DFT results

bcc Fe (space group Im-3m) by r²SCAN → net spin moment 2.6 Bohr magnetons per atom; vs observed: saturation moment per atom 2.2 μB (bcc)
cubic Ag1 Co1 Cu1 Sn1 (space group F-43m), external pressure of 2.5 GPa by PBE (remark: doubtful) → net spin moment 0.2 Bohr magnetons per atom
LiNd2AgP4 (space group P-4m2) by PBE → net spin moment 0.7 Bohr magnetons per atom
hexagonal Co6 Ge5 Si1 Ti1 (space group P6mm), external pressure of 5 GPa by LDA → net spin moment 0.0 Bohr magnetons per atom
NbMo2ReS8 (space group P-6m2) by LDA → net spin moment 0.0 Bohr magnetons per atom
monoclinic C1 Cr1 O1 Ti1 (space group Cm), lattice parameters set to CrTiCN values by PBEsol → net spin moment 0.0 Bohr magnetons per atom
CdCoO3 (space group P4/mmm), at 6 GPa by PBEsol → net spin moment 0.5 Bohr magnetons per atom
monoclinic Ga1 Mo4 S4 Se4 (space group Cm), -2.25% uniaxial deformation along [001] by PBEsol → net spin moment 0.1 Bohr magnetons per atom